DFT results

We ran r2SCAN+rVV10 on the band of the C-H stretch of CH3 bonded to N (the higher in wavenumber of 2 such; 2 modes per cell) at the reacting site before the step NMe2* → MeN=CH2* + H* (earlier: NMe2 is adsorbed alone) on clean Ru(0001) surface (cell area 1.0 nm²) (remark: such values missed their lab check in r2SCAN+rVV10) and found that its lower end of the band's harmonic frequency range is 2978 1/cm and its harmonic wavenumber of the highest mode in the band is 2983 1/cm. When the band of the O-H stretch of OH bonded to Si (2 modes per cell) at the reacting site after the step O-H* + O-Ru(C5H5)* → (O)2Ru* + CpH (earlier: RuCp2 binds at O-H and loses Cp as CpH) on amorphous SiO₂ with 4.1 OH/nm² (cell area 1.5 nm²) is calculated with r2SCAN+rVV10 (remark: such values missed their lab check in r2SCAN+rVV10; one small patch, and a learned potential made the glass; the product may have lower forms), the lower end of the band's harmonic frequency range is 3832 1/cm and the harmonic wavenumber of the highest mode in the band is 3859 1/cm. When the band of the Si-N stretch of NH2 bonded to Si (mixed with the motion of the slab's own bonds; the higher in wavenumber of 2 such; 2 modes per cell) at the reacting site after the step N-H* + SiMe3(NMe2) → N-SiMe3* + HNMe2 on amorphous Si3N4 with 4.3 NH2 and 4.3 NH per nm² (1.2 nm² cell) is calculated with r2SCAN+rVV10 (remark: such values missed their lab check in r2SCAN+rVV10; one small patch, and a learned potential made the glass; the product may have lower forms), the lower end of the band's harmonic frequency range is 850 1/cm and the harmonic wavenumber of the highest mode in the band is 862 1/cm. We ran r2SCAN+rVV10 on the band of the umbrella of CH3 bonded to C (mixed with the wag of CH2 bonded to C and N; 7 modes per cell) at the reacting site after the step Si-H* + Hf(NEt2)4 → Si-Hf(NEt2)3* + HNEt2 on Si(100)-(2×1) with the dangling bond of each dimer atom saturated by H (cell area 1.2 nm²) (remark: the product may have lower forms) and found that its lower end of the band's harmonic frequency range is 1370 1/cm, its harmonic wavenumber of the highest mode in the band is 1395 1/cm, its harmonic infrared absorption frequency for surface-normal polarisation is 1389 1/cm and its harmonic wavenumber for an electric field parallel to the surface is 1380 1/cm. When the band of the antisymmetric C-H stretch of CH3 bonded to Al (2 modes per cell) at the reacting site after the step SiMe3* → SiMe2* + Me* (earlier: SiMe3(NMe2) dissociates at its bond to NMe2) on clean Al(111) surface (cell area 1.1 nm²) is calculated with r2SCAN+rVV10 (remark: such values missed their lab check in r2SCAN+rVV10; the product may have lower forms), the lower end of the band's harmonic frequency range is 3060 1/cm and the harmonic wavenumber of the highest mode in the band is 3078 1/cm. When the band of the N-C stretch of CH3 bonded to N (mixed with the C-C stretch of CH3 bonded to C; the 3rd highest in wavenumber of 3 such; 3 modes per cell) at the reacting site after the step Hf(NEtMe)4 → Hf(NEtMe)3* + NEtMe* on bare Ge(100), with buckled dimers (p(2×2)) (1.3 nm² cell) is calculated with r2SCAN+rVV10 (remark: the product may have lower forms), the lower end of the band's harmonic frequency range is 983 1/cm and the harmonic wavenumber of the highest mode in the band is 1012 1/cm. When the band of the bend of CH bonded to three C (mixed with the motion of the slab's own bonds; 8 modes per cell) at the reacting site after the step C-H* + Hf(NMe2)4 → C-Hf(NMe2)3* + HNMe2 on diamond(111) with one C–H bond at each surface C atom (cell area 0.9 nm²) is calculated with r2SCAN+rVV10 (remark: the product may have lower forms), the lower end of the band's harmonic frequency range is 1228 1/cm and the harmonic wavenumber of the highest mode in the band is 1277 1/cm. We ran r2SCAN+rVV10 on the band of the bend of CH bonded to two C and Ru (mixed with the C-C stretch of CH bonded to two C and Ru; twist of CH2 bonded to two C; the 2nd highest in wavenumber of 5 such; 4 modes per cell) at the reacting site after the step Ru(EtCp)2 → C14H17Ru* + H* (Ru(EtCp)2 dissociates at a C-H bond of an ethyl's CH3) on clean Ir(111) surface (cell area 1.0 nm²) (remark: such values missed their lab check in r2SCAN+rVV10; the product may have lower forms) and found that its lower end of the band's harmonic frequency range is 1227 1/cm and its harmonic wavenumber of the highest mode in the band is 1282 1/cm. We ran r2SCAN+rVV10 on the band of the rock of CH3 bonded to N (mixed with the antisymmetric N-C stretch of CH3 bonded to N; the 3rd highest in wavenumber of 3 such; 6 modes per cell) at the reacting site after the step N-H* + Hf(NMe2)4 → N-Hf(NMe2)3* + HNMe2 on AlN(101̄0) with NH₂ and H coadsorbed one per site on all first-layer Al and N atoms respectively (cell area 0.9 nm²) (remark: noisy force constants; the product may have lower forms) and found that its lower end of the band's harmonic frequency range is 1070 1/cm and its harmonic wavenumber of the highest mode in the band is 1107 1/cm. We ran r2SCAN+rVV10 on the band of the Ti-O stretch of OH bonded to two Sr and Ti (mixed with the symmetric Sr-O stretch of OH bonded to two Sr and Ti; skeletal bend at OH bonded to two Sr and Ti; 3 modes per cell) on hydroxylated tetragonal SrTiO3(001), SrO-ended, with 3.3 OH that bridge two Sr and 3.3 lattice OH per nm² (cell area 1.2 nm²) (remark: such values missed their lab check in r2SCAN+rVV10; the real surface's full reconstruction is left out; less sure, as it couples to atoms that were held) and found that its lower end of the band's harmonic frequency range is 466 1/cm and its harmonic wavenumber of the highest mode in the band is 471 1/cm. When the band of the O-H stretch of OH bonded to three La (the higher in wavenumber of 2 such; 3 modes per cell) at the reacting site before the step O-H* + MoO2Cl2 → O-MoO2Cl* + HCl on hydroxylated hexagonal La₂O₃(0001) at a coverage of 10.0 OH per nm² (cell area 1.2 nm²) is calculated with r2SCAN+rVV10 (remark: such values missed their lab check in r2SCAN+rVV10; one of several forms of this termination), the lower end of the band's harmonic frequency range is 3804 1/cm and the harmonic wavenumber of the highest mode in the band is 3816 1/cm. We ran r2SCAN+rVV10 on the band of the bend of OH bonded to three Ti (4 modes per cell) at the reacting site after the step O-H* + MoO2Cl2 → O-MoO2Cl* + HCl on TiN(111) with a full layer of O where the next N would be and H on 1/3 of those O (cell area 0.9 nm²) (remark: such values missed their lab check in r2SCAN+rVV10; an idealized termination; the product may have lower forms) and found that its lower end of the band's harmonic frequency range is 755 1/cm and its harmonic wavenumber of the highest mode in the band is 803 1/cm. When the band of the Al-O stretch of OH bonded to two Al (2 modes per cell) at the reacting site after the step O-SiMe3* + ZnEt2 → O-ZnEt* + SiMe3Et (earlier: SiMe3(NMe2) binds at O-H and loses NMe2 as HNMe2) on hydroxylated α-Al₂O₃(0001) surface with 15.3 bridging OH groups per nm² (cell area 1.4 nm²) is calculated with r2SCAN+rVV10 (remark: such values missed their lab check in r2SCAN+rVV10; the product may have lower forms; less sure, as it couples to atoms that were held), the lower end of the band's harmonic frequency range is 645 1/cm, the harmonic wavenumber of the highest mode in the band is 678 1/cm, the harmonic infrared absorption frequency for surface-normal polarisation is 654 1/cm and the harmonic wavenumber for an electric field parallel to the surface is 666 1/cm. We ran r2SCAN+rVV10 on the band of the rock of CH3 bonded to Si (mixed with the Si-O stretch of OH bonded to Si; the highest in wavenumber of 3 such; 3 modes per cell) at the reacting site after the step O-H* + SiMe3(NMe2) → O-SiMe3* + HNMe2 on 4H-SiC(0001), with one OH on each top Si atom (1.0 nm² cell) (remark: an idealized termination; the product may have lower forms) and found that its lower end of the band's harmonic frequency range is 836 1/cm, its harmonic wavenumber of the highest mode in the band is 875 1/cm, its harmonic infrared absorption frequency for surface-normal polarisation is 869 1/cm and its harmonic wavenumber for an electric field parallel to the surface is 849 1/cm. We ran r2SCAN+rVV10 on the band of the antisymmetric C-H stretch of CH3 bonded to N (the lower in wavenumber of 2 such; 5 modes per cell) at the reacting site after the step Si-H* + Hf(NEtMe)4 → Si-Hf(NEtMe)3* + HNEtMe on H-terminated Si₀.₅Ge₀.₅(100)-(2×1) (one H per dimer atom) (cell area 1.2 nm²) (remark: one random arrangement of the alloy; the product may have lower forms) and found that its lower end of the band's harmonic frequency range is 2974 1/cm, its harmonic wavenumber of the highest mode in the band is 3019 1/cm, its harmonic infrared absorption frequency for surface-normal polarisation is 2995 1/cm and its harmonic wavenumber for an electric field parallel to the surface is 2986 1/cm. We ran r2SCAN+rVV10 on the band of the C-H stretch of CH bonded to two C and two Mo (4 modes per cell) at the reacting site before the step C5H5* + H* → CpH (earlier: CpH dissociates at a bond to H) on clean Mo(110) surface (cell area 1.1 nm²) (remark: such values missed their lab check in r2SCAN+rVV10) and found that its lower end of the band's harmonic frequency range is 3114 1/cm and its harmonic wavenumber of the highest mode in the band is 3135 1/cm.